Calculations on those unreacted Si-H bonds that were held in place (5 per cell) around the step Si-H* + Hf(NEt2)4 → Si-Hf(NEt2)3* + HNEt2 on (2×1)-reconstructed Si(100) surface with each dimer atom capped by a single H (1.2 nm² cell) with finite-field PBEsol (remark: not checked against measurements; each bond is taken as a local mode) yield a total stretching-mode intensity I<sub>IR</sub> before the reaction step (surface-normal field) of 68 km/mol.

Calculations on interstitial H near the SiO<sub>2</sub>/GaN interfaces on both polar faces (1.8 Å into the amorphous SiO2 from interface 1, the Ga face, (0001), of GaN against SiO2, bonded to 1 O at charge +1, bonded to 1 Si at charge -1) with TASK (remark: one site in one model; includes a wider rearrangement of the stack; the H stays a proton, with its electrons on the stack's own atoms; its depth differs with its charge; the same calculation in HSE06 missed its lab check) yield a U_eff (q = 0) of -2.01 eV.

With r2SCAN+rVV10, we obtain for the reaction H2O(g) → O(surface) + H2(g) on O adsorbed on clean GaAs(110), coverage 8.9 nm⁻² (1.35 nm² cell) (remark: this method missed its lab check on metals; a rebuilt layer, which a real surface needn't reach) an average reaction energy from zero to this coverage of -0.10 eV.

Calculations on the short-circuited Ru(0001)/Pca2_1-ZrO<sub>2</sub>(111)/Ru(0001) heterostructure (6 cation planes thick, hcp Ru strained to fit the film, abrupt single-domain model, polarization counted from cubic fluorite, with 1/2 H added for each outermost cation at its top interface, polarized away from the top interface) with TASK on r2SCAN+rVV10 geometries (remark: not checked against measurements) yield a top-interface CBO shift from the stoichiometric-interface value of 0.14 eV.

Calculations on an O atom (bonded to 3 Ga at 1.83 to 1.93 Å) (the lower in coupling of 2 such) in non-crystalline Ga-Zn oxide of metal composition Ga:Zn = 5:1 (defect-free, quenched sample 8) with LAK on r2SCAN geometries (remark: such values missed their lab check; a learned potential made the glass) yield a C_Q(¹⁷O) of 5.03 MHz.

With HSE06 hybrid DFT, we obtain for a C vacancy with added H near the interface of nitrided SiO2 on the polar faces of 4H-SiC (3.8 Å into the 4H-SiC from interface 1, the Si face, (0001), of 4H-SiC against nitrided SiO2) (remark: one site in one model; not checked against measurements) a binding energy of H relative to a free H atom (positive if bound), charge state +2 before and after binding of 1.76 eV, a binding energy of H relative to a free H atom (positive if bound), charge state +1 before and after binding of 2.56 eV, a binding energy of H relative to a free H atom (positive if bound), charge state 0 before and after binding of 2.25 eV, a binding energy relative to an isolated H atom (positive if bound) with the Fermi level at the 4H-SiC valence band maximum of 2.51 eV and an E<sub>bind</sub>(H) (isolated-atom reference, exothermic positive, E<sub>F</sub> at midgap of 4H-SiC) of 2.56 eV.

Calculations on cubic SrTiO<sub>3</sub> (Pm-3m) doped with Nb on 12.5% of the Ti sites (2.1×10²¹ cm⁻³) (periodic array of neutral dopants, at the undoped r2SCAN lattice, no spin-orbit coupling) with TASK on r2SCAN geometries (remark: not checked against measurements; forms that distort the whole host were lower) yield a Fermi-surface band velocity as a fraction of the undoped band's, corrected for folding by the dopant superlattice of 1.06, a spectral weight of the band crossing E<sub>F</sub> after unfolding of 97 %, a Nb contribution to the band at the Fermi level of 11 % and a wavefunction weight of the undoped band on the replaced atom at k<sub>F</sub> of 12 %.

With RPBE on rescaled r2SCAN geometries, we obtain for a freestanding 0.52 nm (0001) film of trigonal Pt<sub>2</sub>Al<sub>3</sub> [P-3m1, #164] (5 atomic layers, both faces Al-terminated and cut 0.97 Å above the next Pt layer, 300 K, current along [11-20]) (remark: not checked against measurements) a ballistic conductance per unit width of 4.39 G₀/nm, a specific ballistic conductance G<sub>b</sub>/A of 0.646 ×10¹⁵ S/m², a conductance per unit cross section relative to bulk in the ballistic limit of 1.36 and an electrical conductivity normalized to the bulk value for the same constant relaxation time of 1.17.